{"formula": "Mn₁₆PtCr₇O₃₂", "sg": "P1̄", "xc": "HSE", "remark": "the magnetic order is undecided", "maximum local magnetic moment [μB]": 4.11, "saturation magnetic polarisation Js [T]": 0.08, "ferromagnetic stabilization energy relative to the lowest competing magnetic order [meV per magnetic atom]": -35.3}
{"formula": "BiIn₇Si₈O₂₈", "sg": "C2", "xc": "r²SCANh", "magnetization M [Bohr magnetons per atom]": 0.00}
{"formula": "Sr2FeO4", "sg": "I4/mmm", "xc": "r²SCAN", "shear modulus [GPa]": 71, "modulus of elasticity [GPa]": 178}
{"formula": "Sr2La2O5", "sg": "Cmce", "case": "(110) surface", "xc": "r²SCAN", "NH₃ adsorption energy (ΔE_ads) at a cationic metal or metalloid center [eV]": -0.78}
{"formula": "Ni5Si2", "sg": "P4/mmm", "case": "(112) surface", "xc": "RPBE", "H adsorption energy (RPBE) [eV]": -0.78, "RPBE-calculated adsorption energy E_ads for OH [eV]": -0.27, "RPBE ΔΔE_ads (H − OH) [eV]": -0.51}
{"formula": "Ho₂ZnS₄", "sg": "Pnma", "xc": "r²SCAN", "remark": "4f moments left out", "magnetization M [Bohr magnetons per atom]": 0.00}
{"formula": "TaOI₂", "sg": "C2/m", "xc": "optB86b-vdW", "theoretical density [g/cm^3]": 6.95, "decomposition energy ΔEd (compound minus competing phases) [meV atom⁻¹]": -14}
{"formula": "calcite-type InBO₃", "case": "Cu-for-In substitution", "xc": "r²SCAN, against HSE06's band edges", "EC − ED [eV]": 4.33, "acceptor ionization energy [eV]": 2.19, "depth of the deepest CTL from the closest band edge [eV]": 2.19}
{"formula": "Y₁₆Al₁₅TiO₄₈", "sg": "P1̄", "xc": "r²SCAN0", "remark": "the magnetic order is undecided", "magnetization M [Bohr magnetons per atom]": 0.01}
{"formula": "Sc₃Zr₂N₄", "sg": "R3̄m", "case": "temperature: 300", "xc": "Boltzmann equation in PET-MAD, on a structure that the potential relaxed and DFT didn't", "phonon ⟨Γ/ω⟩ at 300 K (MLIP, BTE) [%]": 0.66, "relative coherence contribution to the lattice thermal conductivity at 300 K (BTE, machine-learned potential) [%]": 0.62, "τ_4ph⁻¹/τ_tot⁻¹ for heat-carrying phonons at T = 300 K (machine-learned potential, Boltzmann equation) [%]": 4.6, "phonon mean free path at which the normalized cumulative κL reaches 0.5 (BTE with an MLFF, T = 300 K) [nm]": 62.8}
{"formula": "MgBe₈Cd₇Ge₁₆P₃₂", "sg": "I4̄", "xc": "r²SCANh", "magnetization M [Bohr magnetons per atom]": 0.00}
{"formula": "In2SbAs", "sg": "P-4m2", "case": "Cr on In's site", "xc": "the study of a defect (r²SCAN+rVV10, against HSE06's band edges)", "mid-gap defect formation energy in the most favourable chemical-potential limit [eV]": 1.21}